First-principles data

| compound | symmetry | method | result |
|---|---|---|---|
| AgMn₃Sn₂S₈ | R3m | r2SCAN | electrons per atom (filled shells, Sn 5p) 1.9; electrons per atom (filled shells, S 3p) 4.8; band centre from the Fermi level (filled shells, S 3p) -3.54 eV |
| L12 CuAu₃ | - | r2SCAN | electrons per atom (filled shells, Cu 3d) 9.8; band centre from the Fermi level (filled shells, Cu 3d) -2.30 eV; electrons per atom (filled shells, Au 5d) 9.7; band centre from the Fermi level (filled shells, Au 5d) -4.65 eV |
| PtZn₂In | P6₃/mmc | r2SCAN | electrons per atom (filled shells, In 5p) 2.7; band centre from the Fermi level (filled shells, In 5p) -3.85 eV |
| Zr₂CuGa₃ | Cm | r2SCAN | electrons per atom (filled shells, Zr 4d) 3.1; band centre from the Fermi level (filled shells, Zr 4d) -1.99 eV; electrons per atom (filled shells, Cu 3d) 9.6; band centre from the Fermi level (filled shells, Cu 3d) -3.55 eV; electrons per atom (filled shells, Ga 4s) 1.0; band centre from the Fermi level (filled shells, Ga 4s) -7.19 eV |
| Rb₃NpSn₂Te₆ | C2/m | r2SCAN+rVV10 | electrons per atom (filled shells, Rb 4p) 6.0; band centre from the Fermi level (filled shells, Rb 4p) -11.58 eV; electrons per atom (filled shells, Np 6d) 2.4; electrons per atom (filled shells, Np 5f) 4.0; band centre from the Fermi level (filled shells, Np 5f) -1.21 eV; electrons per atom (filled shells, Sn 5s) 1.8 |
| Pd3SnSb2 | P21/m | r2SCAN | electrons per atom (filled shells, Pd 4d) 9.3; band centre from the Fermi level (filled shells, Pd 4d) -3.41 eV; electrons per atom (filled shells, Sn 5s) 1.5; band centre from the Fermi level (filled shells, Sn 5s) -7.26 eV; electrons per atom (filled shells, Sn 5p) 2.4; band centre from the Fermi level (filled shells, Sn 5p) -3.35 eV |
| Mn₂Cu₄InSn | R3̄m | r2SCAN | electrons per atom (filled shells, Mn 3d) 5.6; band centre from the Fermi level (filled shells, Mn 3d) -3.38 eV; electrons per atom (filled shells, Cu 3d) 9.8; band centre from the Fermi level (filled shells, Cu 3d) -3.62 eV; electrons per atom (filled shells, In 5s) 1.3; band centre from the Fermi level (filled shells, In 5s) -6.86 eV |
| Mg₇Al | I4/mmm | r2SCAN | electrons per atom (filled shells, Al 3p) 3.6; band centre from the Fermi level (filled shells, Al 3p) -2.45 eV |
| YbNi₂Ge | P6₃/mmc | r2SCAN | electrons per atom (filled shells, Yb 5d) 1.9; band centre from the Fermi level (filled shells, Yb 5d) -3.47 eV; electrons per atom (filled shells, Yb 4f) 13.7; band centre from the Fermi level (filled shells, Yb 4f) -0.28 eV; electrons per atom (filled shells, Ni 3d) 8.9; band centre from the Fermi level (filled shells, Ni 3d) -2.00 eV |
| KMnOsO6 | P312 | r2SCAN | electrons per atom (filled shells, O 2p) 4.8; band centre from the valence band top (filled shells, O 2p) -3.73 eV |
| C₂₆H₃₄N₂O₄S₄ | P1̄ | r2SCAN+rVV10 | electrons per atom (filled shells, N 2p) 3.2; band centre from the valence band top (filled shells, N 2p) -4.81 eV; electrons per atom (filled shells, S 3p) 3.8; band centre from the valence band top (filled shells, S 3p) -3.21 eV |
| C₆H₈CdCl₂N₂ | P2₁/m | r2SCAN+rVV10 | electrons per atom (filled shells, C 2p) 2.8; band centre from the valence band top (filled shells, C 2p) -4.86 eV; electrons per atom (filled shells, Cl 3p) 5.7; band centre from the valence band top (filled shells, Cl 3p) -2.30 eV |
| Zr6ZnIn | P4/mmm | r2SCAN | electrons per atom (filled shells, In 5p) 2.5; band centre from the Fermi level (filled shells, In 5p) -2.25 eV |
| Sc₄In₂CN | P3̄m1 | r2SCAN | electrons per atom (filled shells, Sc 3d) 1.7; band centre from the Fermi level (filled shells, Sc 3d) -2.18 eV; electrons per atom (filled shells, In 5s) 1.3; band centre from the Fermi level (filled shells, In 5s) -5.05 eV; electrons per atom (filled shells, In 5p) 2.3; band centre from the Fermi level (filled shells, In 5p) -2.09 eV |
| Th2Cd3Pb3 | Pmmm | r2SCAN | electrons per atom (filled shells, Pb 6s) 1.6; band centre from the Fermi level (filled shells, Pb 6s) -8.77 eV; electrons per atom (filled shells, Pb 6p) 2.8; band centre from the Fermi level (filled shells, Pb 6p) -2.51 eV |
| SrPb₂MnCl₈ | P2/m | r2SCAN+U+rVV10 | electrons per atom (filled shells, Pb 6s) 2.0; band centre from the valence band top (filled shells, Pb 6s) -6.07 eV; electrons per atom (filled shells, Pb 6p) 1.2; electrons per atom (filled shells, Mn 3d) 5.2; band centre from the valence band top (filled shells, Mn 3d) -2.78 eV; electrons per atom (filled shells, Cl 3p) 5.6 |
| Mg₃Pd₄Pt₃P₂ | Cmmm | r2SCAN | electrons per atom (filled shells, Pd 4d) 9.4; band centre from the Fermi level (filled shells, Pd 4d) -3.16 eV; electrons per atom (filled shells, Pt 5d) 9.0; band centre from the Fermi level (filled shells, Pt 5d) -3.81 eV; electrons per atom (filled shells, P 3p) 3.6; band centre from the Fermi level (filled shells, P 3p) -5.00 eV |
| Zr₈O₂N | P3̄m1 | r2SCAN | electrons per atom (filled shells, Zr 4d) 2.8; band centre from the Fermi level (filled shells, Zr 4d) -1.85 eV; electrons per atom (filled shells, O 2p) 4.8; band centre from the Fermi level (filled shells, O 2p) -6.87 eV; electrons per atom (filled shells, N 2p) 4.1; band centre from the Fermi level (filled shells, N 2p) -4.93 eV |
| Ag₂Cd₃Cl₈ | C2/m | r2SCAN+rVV10 | electrons per atom (filled shells, Ag 4d) 9.9; band centre from the valence band top (filled shells, Ag 4d) -1.58 eV; electrons per atom (filled shells, Cd 4d) 10; band centre from the valence band top (filled shells, Cd 4d) -7.19 eV; electrons per atom (filled shells, Cl 3p) 5.6; band centre from the valence band top (filled shells, Cl 3p) -2.31 eV |
| Cs₃K₃SrI₈ | R3̄m | r2SCAN+rVV10 | electrons per atom (filled shells, Cs 5p) 6.0; band centre from the valence band top (filled shells, Cs 5p) -6.96 eV; electrons per atom (filled shells, K 3p) 6.0; band centre from the valence band top (filled shells, K 3p) -12.23 eV; electrons per atom (filled shells, I 5p) 5.8; band centre from the valence band top (filled shells, I 5p) -0.54 eV |
| YMnFeO5 | Pbam | r2SCAN+U | electrons per atom (filled shells, O 2p) 5.0; band centre from the valence band top (filled shells, O 2p) -3.28 eV |
| C₁₅H₈Br₂N₂ | P1̄ | r2SCAN+rVV10 | electrons per atom (filled shells, Br 4p) 5.0; band centre from the valence band top (filled shells, Br 4p) -2.50 eV |
| Ba₈NiPdAu₂ | P2/m | r2SCAN | electrons per atom (filled shells, Au 5d) 9.8; band centre from the Fermi level (filled shells, Au 5d) -4.90 eV |
| Rb₂HgBr₃Cl | Immm | r2SCAN+rVV10 | electrons per atom (filled shells, Cl 3p) 5.7; band centre from the valence band top (filled shells, Cl 3p) -2.13 eV |
| Zr₅Ir₂Bi₂ | Cmce | r2SCAN | electrons per atom (filled shells, Zr 4d) 3.0; band centre from the Fermi level (filled shells, Zr 4d) -2.26 eV; electrons per atom (filled shells, Ir 5d) 7.9; band centre from the Fermi level (filled shells, Ir 5d) -3.23 eV; electrons per atom (filled shells, Bi 6s) 1.7; band centre from the Fermi level (filled shells, Bi 6s) -11.27 eV |
| FrAl₅S₈ | C2/m | r2SCAN | electrons per atom (filled shells, Al 3p) 1.7; electrons per atom (filled shells, S 3p) 4.8; band centre from the valence band top (filled shells, S 3p) -2.28 eV |
| KTlAl2Cl8 | R-3 | r2SCAN+rVV10 | electrons per atom (filled shells, Cl 3p) 5.5; band centre from the valence band top (filled shells, Cl 3p) -1.22 eV |
| TiAu₃Al₂ | P6₃/mmc | r2SCAN | electrons per atom (filled shells, Ti 3d) 2.9; band centre from the Fermi level (filled shells, Ti 3d) -1.56 eV; electrons per atom (filled shells, Au 5d) 9.6; band centre from the Fermi level (filled shells, Au 5d) -5.69 eV; electrons per atom (filled shells, Al 3p) 2.5; band centre from the Fermi level (filled shells, Al 3p) -4.19 eV |
| LaRu2Ga3 | P6/mmm | r2SCAN | electrons per atom (filled shells, La 5d) 2.1; band centre from the Fermi level (filled shells, La 5d) -2.33 eV; electrons per atom (filled shells, La 4f) 0.2; band centre from the Fermi level (filled shells, La 4f) -1.78 eV; electrons per atom (filled shells, Ru 4d) 7.4; band centre from the Fermi level (filled shells, Ru 4d) -2.12 eV |
| BaAl₃Ge | I4mm | r2SCAN | electrons per atom (filled shells, Ba 5p) 5.9; band centre from the Fermi level (filled shells, Ba 5p) -13.99 eV; electrons per atom (filled shells, Al 3p) 2.2; band centre from the Fermi level (filled shells, Al 3p) -3.60 eV; electrons per atom (filled shells, Ge 4s) 1.4; band centre from the Fermi level (filled shells, Ge 4s) -9.05 eV |
| Ti₆AgSb₂ | P6̄2m | r2SCAN | electrons per atom (filled shells, Ti 3d) 3.0; band centre from the Fermi level (filled shells, Ti 3d) -1.32 eV; electrons per atom (filled shells, Ag 4d) 9.6; band centre from the Fermi level (filled shells, Ag 4d) -6.05 eV; electrons per atom (filled shells, Sb 5s) 1.5; band centre from the Fermi level (filled shells, Sb 5s) -10.45 eV |
| CaIrAl₄ | Pmma | r2SCAN | electrons per atom (filled shells, Ir 5d) 8.3; band centre from the Fermi level (filled shells, Ir 5d) -3.47 eV; electrons per atom (filled shells, Al 3p) 2.3; band centre from the Fermi level (filled shells, Al 3p) -3.26 eV |